Simulation summary

ordered Si0.5Ge0.4Sn0.1 in Cm, neutral Ge monovacancy (V_Ge) (next to 1 Ge, 2 Si and 1 Sn), 30-atom cell, from the pure elements; PBEsol; defect formation energy: 1.8 eV
Br6Cu2Sn in R-3; HSE06+D3; lattice parameter along the a axis: 6.751 Å; lattice parameter c: 19.50 Å; density: 4.693 g/cm³; avg. NN distance rNN: 2.410 Å; average interlayer distance d: 6.501 Å
PtRuScSn(100) surface in I-4m2, 8.6 Å film; HISS; theoretical band-gap energy: 0.0 eV
HfN6Nb3V2 in P3m1, Ti-for-Hf substitution (Ti_Hf), 1 in 4; r2SCAN (remark: doubtful); substitution energy E_sub: -0.5 eV
CrFe3Ta2 in R-3m, Mn-for-Cr substitution (Mn_Cr), 1 in 4; PBEsol; lattice parameter along the a axis: 4.790 Å; lattice parameter c: 11.35 Å; mean distance between the dopant and its 6 nearest neighbours: 2.345 Å; relative change in volume per atom: -0.330 %
As2BiSr5 in I4/mcm, neutral Sr monovacancy (V_Sr) (3-fold site), 32-atom cell; BEEF-vdW; electronic DOS in a window of about ±0.4 eV centered on the Fermi energy: 0.255 states/eV per atom
LaO4Sr in C2/m; r2SCAN; Debye temperature from elastic wave velocities: 320.0 K
Cd2S3Se3Zn4 in Cm; SOGGA11-X; strong optical absorption onset E_onset at 10 μm⁻¹: 4.686 eV; spectral reflectance at 589 nm: 14.07 %; optical constant n at 589 nm: 2.200; Im(ñ) at 589 nm: 0.000; optical constant n at 193 nm: 2.964; Im(ñ) at 193 nm: 0.705
Mn5Ni in P-62m; r2SCAN; electronic DOS in a window of about ±0.2 eV centered on the Fermi energy: 1.244 states/eV per atom; shear modulus (VRH average): 110.1 GPa; modulus of elasticity (Hill average): 294.6 GPa; elastic tensor component C11: 434.9 GPa; elastic tensor component C12: 279.1 GPa; elastic tensor component C13: 184.6 GPa
ordered Ga0.875Al0.125As0.875Sb0.125 in R3m, neutral Al on the As site (Al_As) (site 3 of 7), 48-atom cell, from the pure elements; r2SCAN (remark: doubtful); defect formation energy: 3.7 eV
CsCl-type MnPd, Cu-for-Mn substitution (Cu_Mn), 1 in 16; LDA; electronic DOS in a window of about ±0.4 eV centered on the Fermi energy: 0.688 states/eV per atom; electron spin polarization in an energy window around EF: -3.71 %; M_tot per cell: 4.636 μB; largest local magnetic moment (spin contribution): 3.730 μB
ordered Mg0.5Cd0.5Se in Cm; r2SCAN; shear modulus (VRH average): 16.50 GPa; modulus of elasticity (Hill average): 44.69 GPa; polycrystalline Poisson's ratio ν (Hill average): 0.354; longitudinal wave velocity of the polycrystalline aggregate: 4.050 km s⁻¹; transverse acoustic velocity vT in polycrystalline form: 1.926 km s⁻¹; Debye temperature from elastic wave velocities: 213.7 K